Computed values

With hybrid DFT (HSE06), we obtain for a nickel atom occupying a gold lattice site (site 2 of 3) in orthorhombic Y₂Au₄ZnGa₃ (C222, #21) (sublattice concentration 1/12) a N(E) within ~0.4 eV of E_F of 0.401 states/eV per atom. With DFT (PBEsol), we obtain for hexagonal Sc₉NbGe₆ (P6̄, #174) (two dopants in close proximity) (remark: doubtful: the average over energy may be far from the value at the Fermi level itself, and can even change the other way) a N(E) within ~0.4 eV of E_F of 0.710 states/eV per atom. With DFT (PBEsol), we obtain for Sr2Zn5Sn3 (Cmm2) a N(E) within ~0.4 eV of E_F of 0.275 states/eV per atom. With DFT (r2SCAN), we obtain for neutral antisite tellurium on the scandium sublattice (site 1 of 3) in monoclinic Sc₅AsTe₅ (C2/m, #12) (33-site supercell) a N(E) within ~0.4 eV of E_F of 0.312 states/eV per atom. With DFT (PBEsol), we obtain for tetragonal LaMn₁₂ (I4/mmm, #139) (remark: doubtful) a N(E) within ~0.4 eV of E_F of 1.374 states/eV per atom, a spin polarisation of the electronic states near the Fermi level of -3.83 %, a G_H of 81.64 GPa, an E_Hill of 214.3 GPa, an elastic stiffness coefficient c11 of 320.4 GPa and an elastic stiffness coefficient c12 of 144.6 GPa. With hybrid DFT (HSE06), we obtain for a neutral scandium vacancy (7-fold site) in rhombohedral Sc₄IrNi₂ (R3̄m, #166) (28-site supercell) a N(E) within ~0.4 eV of E_F of 0.492 states/eV per atom. Calculations on neutral antisite strontium on the lithium sublattice in cubic Li₃SrNb₄O₁₂ (Im3̄, #204) (40-site supercell) with DFT (r2SCAN) yield a N(E) within ~0.4 eV of E_F of 0.179 states/eV per atom. Calculations on Al substituting for Cr in rock-salt CrN (Fm-3m) (1 in 16) with hybrid DFT (HSE06) (remark: not the ground state) yield a N(E) within ~0.4 eV of E_F of 0.029 states/eV per atom, a spin polarisation of the electronic states near the Fermi level of 83.86 %, a total spin moment per cell of 45 μB and a maximum atom-resolved spin moment of 2.683 μB. Calculations on a neutral Ti interstitial in Zr2TiN (Immm) (36-atom cell) with DFT (r2SCAN) yield a N(E) within ~0.4 eV of E_F of 0.723 states/eV per atom. Calculations on an yttrium atom occupying a lanthanum lattice site (next to 2 Si and 4 Te) in tetragonal La₅SiTe₄ (I4/m, #87) (sublattice concentration 1/20) with DFT (PBEsol) yield a N(E) within ~0.4 eV of E_F of 0.550 states/eV per atom. Calculations on a platinum atom occupying a gold lattice site (10-fold site) in rhombohedral Au₂CuSn (R3m, #160) (sublattice concentration 1/16) with DFT (PBEsol) yield a N(E) within ~0.4 eV of E_F of 0.355 states/eV per atom. Calculations on trigonal ordered Sn₀.₀₆₂₅Si₀.₉₃₇₅ (P3m1, #156) with GFN1-xTB (tight binding) yield a N(E) within ~0.4 eV of E_F of 0.130 states/eV per atom.